Relaxed structures from a DFT study of the reaction Al(C2H5)3* → Al(C2H5)2* + C2H5* on Al/Sc-terminated Al3Sc(111) precovered with 6.9 Br per nm²

They can include metastable forms and reference structures, such as a clean host or a free molecule. Learned potentials proposed many of the starting structures, and made any amorphous part.

A slab (Al48Br8Sc16), relaxed in rev-vdW-DF2 with the first 32 atoms held:
72
Lattice="11.5808 0 0 -5.7904 10.0292 0 0 0 27.5" pbc="T T F"
Sc 0 0 6
Al 2.895 0 6
Sc 5.79 0 6
Al 8.686 0 6
Al -1.448 2.507 6
Al 1.448 2.507 6
Al 4.343 2.507 6
Al 7.238 2.507 6
Sc -2.895 5.015 6
Al 0 5.015 6
Sc 2.895 5.015 6
Al 5.79 5.015 6
Al -4.343 7.522 6
Al -1.448 7.522 6
Al 1.448 7.522 6
Al 4.343 7.522 6
Al 1.448 0.836 8.364
Al 4.343 0.836 8.364
Al 7.238 0.836 8.364
Al 10.133 0.836 8.364
Sc 0 3.343 8.364
Al 2.895 3.343 8.364
Sc 5.79 3.343 8.364
Al 8.686 3.343 8.364
Al -1.448 5.85 8.364
Al 1.448 5.85 8.364
Al 4.343 5.85 8.364
Al 7.238 5.85 8.364
Sc -2.895 8.358 8.364
Al 0 8.358 8.364
Sc 2.895 8.358 8.364
Al 5.79 8.358 8.364
Sc 8.71 1.657 10.671
Al 1.465 4.185 10.682
Al 4.334 4.184 10.67
Al -2.889 6.691 10.72
Al 2.899 6.667 10.682
Al -1.449 9.186 10.72
Al 5.791 1.649 10.768
Al 0.017 1.659 10.769
Sc 2.905 1.689 10.805
Al -1.445 4.206 10.759
Al 7.259 4.191 10.765
Sc 5.78 6.669 10.806
Al -4.337 9.191 10.776
Al 1.427 9.176 10.759
Al 4.363 9.185 10.768
Sc 0.011 6.679 10.852
Al 7.242 2.508 12.921
Al -1.435 2.559 13.005
Al -1.576 7.597 13.047
Al 2.858 9.995 13.005
Al 1.394 2.596 13.104
Al 4.406 2.571 13.135
Al 5.763 4.926 13.134
Sc 2.906 5.007 13.1
Al 4.235 7.528 13.105
Al -4.291 7.557 13.071
Al -2.898 9.966 13.071
Sc 11.542 0.022 13.239
Al 0.044 4.943 13.214
Al 1.53 7.516 13.212
Sc -2.894 5.029 13.261
Sc -0.008 10.02 13.258
Br 1.636 1.072 15.191
Br 9.703 1.097 15.171
Br 5.663 8.078 15.193
Br 5.107 1.587 15.345
Br 6.965 4.822 15.346
Br -1.131 5.189 15.384
Br 0.725 8.409 15.382
Br 2.956 4.984 15.604
